Calculated properties

MoNbTa (space group I4/mmm, #139) by optB88-vdW => density of states within about 0.4 eV of the Fermi level 0.952 states/eV per atom